DFT results

## V3Eu5O7S6 in Pmmn, #59, Eu-151 Moessbauer spectrometry
DFT-r2SCAN results
average isomer shift relative to EuF3: -3.3 mm/s

## Zn6Eu11Sb12 in C2/m, #12, Eu-151 Moessbauer spectrometry
r²SCAN+rVV10 results
average isomer shift relative to EuF3: -10.4 mm/s

## Cd2Eu5Sb5F in Cmcm, #63, Eu-151 Moessbauer spectrometry
r²SCAN+rVV10 results
average isomer shift relative to EuF3: -10.9 mm/s

## Mg5Eu3Ge5 in Pnma, #62, Eu-151 Moessbauer spectrometry
DFT-r2SCAN results
average isomer shift relative to EuF3: -10.2 mm/s

## In4AuPdEu2 in Amm2, #38, Eu-151 Moessbauer spectrometry
DFT-r2SCAN results
average isomer shift relative to EuF3: -9.1 mm/s

## FeBiEu2O7 in Imma, #74, Eu-151 Moessbauer spectrometry
DFT-r2SCAN results
average isomer shift relative to EuF3: -1.1 mm/s

## RuEu3O7 in Cmcm, #63, Eu-151 Moessbauer spectrometry
DFT-r2SCAN results
average isomer shift relative to EuF3: 1.0 mm/s

## PtEu2Si3 in P6/mmm, #191, Eu-151 Moessbauer spectrometry
DFT-r2SCAN results
average isomer shift relative to EuF3: -7.8 mm/s

## AgEu2Si3 in Fddd, #70, Eu-151 Moessbauer spectrometry
DFT-r2SCAN results
average isomer shift relative to EuF3: -9.2 mm/s

## EuBrCl2 in Pm, #6, Eu-151 Moessbauer spectrometry
r²SCAN+rVV10 results
average isomer shift relative to EuF3: -3.3 mm/s

## RhEu2SbO7 in Imma, #74, Eu-151 Moessbauer spectrometry
DFT-r2SCAN results
average isomer shift relative to EuF3: -1.5 mm/s

## Eu3Rh in Pnma, 151Eu Mössbauer spectrum
DFT-r2SCAN results
average isomer shift relative to EuF3: -4.1 mm/s

## Pd4Eu3As4 in Pmmm, #47, Eu-151 Moessbauer spectrometry
DFT-r2SCAN results
average isomer shift relative to EuF3: -9.5 mm/s

## OsEuO4 in P-1, #2, Eu-151 Moessbauer spectrometry
DFT-r2SCAN results
average isomer shift relative to EuF3: -1.5 mm/s

## MoEuON2 in P1, #1, Eu-151 Moessbauer spectrometry
DFT-r2SCAN results
average isomer shift relative to EuF3: -8.1 mm/s

## EuPd2Al3 in P6/mmm, 151Eu Mössbauer spectrum
DFT-r2SCAN results
average isomer shift relative to EuF3: -6.8 mm/s

## Eu3Cu2Zn2P4 in P-3m1, 151Eu Mössbauer spectrum
DFT-r2SCAN results
average isomer shift relative to EuF3: -9.2 mm/s

## IrEu3O7 in Cmcm, #63, Eu-151 Moessbauer spectrometry
DFT-r2SCAN results
average isomer shift relative to EuF3: -0.2 mm/s

## Eu2ZnAl7 in P4mm, 151Eu Mössbauer spectrum
DFT-r2SCAN results
average isomer shift relative to EuF3: -9.3 mm/s

## BiEu3O7 in P-1, #2, Eu-151 Moessbauer spectrometry
DFT-r2SCAN results
average isomer shift relative to EuF3: 1.1 mm/s

## Co12Eu2P7 in P-6, #174, Eu-151 Moessbauer spectrometry
DFT-r2SCAN results
average isomer shift relative to EuF3: -4.6 mm/s

## AlEu2SbO7 in Imma, #74, Eu-151 Moessbauer spectrometry
DFT-r2SCAN results
average isomer shift relative to EuF3: 0.8 mm/s

## InNi5Eu in R-3m, #166, Eu-151 Moessbauer spectrometry
DFT-r2SCAN results
average isomer shift relative to EuF3: -3.8 mm/s

## ZnEu2BaO5 in Pnma, #62, Eu-151 Moessbauer spectrometry
DFT-r2SCAN results
average isomer shift relative to EuF3: 1.6 mm/s